Computed values

| Crystal | Space group | Functional | Linear coefficient of the conduction edge's spin splitting in HSE06 [eV Å] | Overall share of the conduction edge's spins on one axis in HSE06 [%] | Excess of the least direct gap over the band gap with spin-orbit coupling in HSE06 [eV] | Overall share of the valence edge's spins on one axis in HSE06 [%] | Valley splitting of the valence edge in HSE06 [meV] | Share of Rashba's pattern in the conduction edge's spins in HSE06 [%] |
|---|---|---|---|---|---|---|---|---|
| PbHfO3 | R3c | HSE06 with spin-orbit coupling | 0.34 | 60 | 0.00 | 50 | 0.000 | 86 |
| Pb<sub>3</sub>BiAuS<sub>5</sub> | Cm | HSE06 with spin-orbit coupling | 0.38 | 69 | 0.14 | 67 | 0.000 | 16 |
| α-bismuth triborate | C2 | HSE06 with spin-orbit coupling | 0.73 | 56 | 0.26 | 99 | 0.000 | 11 |
| Bi<sub>2</sub>SF<sub>4</sub> | R3m | HSE06 with spin-orbit coupling | 0.25 | 50 | 0.19 | 50 | 0.000 | 100 |
| Cs<sub>2</sub>SnSbF | R3m | HSE06 with spin-orbit coupling | 0.09 | 50 | 0.01 | 50 | 0.000 | 100 |
| TlBiO<sub>2</sub> | R3m | HSE06 with spin-orbit coupling | 1.43 | 48 | 0.00 | 48 | 0.000 | 51 |
| BiSbAsTe3SI | Pm | HSE06 with spin-orbit coupling | 1.25 | 52 | 0.00 | 57 | 0.000 | 99 |
| BiBO3 | Cc | HSE06 with spin-orbit coupling | 0.78 | 89 | 0.15 | 50 | 0.000 | 80 |
| bismuth tungstate | Aea2 | HSE06 with spin-orbit coupling | 0.53 | 92 | 0.00 | 75 | 0.000 | 23 |
| PbGeTeSe | R3m | HSE06 with spin-orbit coupling | 2.16 | 57 | 0.08 | 50 | 0.000 | 94 |
| BaPbBiAsF4 | P3m1 | HSE06 with spin-orbit coupling | 2.46 | 50 | 0.00 | 50 | 0.000 | 100 |